Computed values

Task: estimate the r2SCAN result for an In atom (bonded to 5 O; 2.56 Å from the defect) at an O vacancy (charge +2; the missing O was bonded to 4 In; nearest metals In at 2.2 Å, In at 2.5 Å, In at 2.6 Å, In at 2.6 Å and In at 3.7 Å) in amorphous indium gallium zinc oxide with an atomic ratio of In:Ga:Zn = 10:1:1 (remark: not checked against measurements; a learned potential made the glass; without the cell's charged background, about 0.2 eV higher per unit of positive charge; with the core hole its sign may differ).
Answer: In 1s XPS binding energy shift (initial-state approximation) referenced to the mean of all In sites in the defect-free film 0.13 eV and initial-state indium 1s core-electron binding energy minus that of the same atom without the defect 0.06 eV

Task: estimate the scalar-relativistic r2SCAN result for a neutral Sc atom interacting with a neutral Zn atom in vacuum (lowest electronic state found).
Answer: splitting between the two lowest-energy electron configurations found (R = 2.4 Å) 0.24 eV and splitting between the two lowest-energy electron configurations found (R = 2.6 Å) 0.13 eV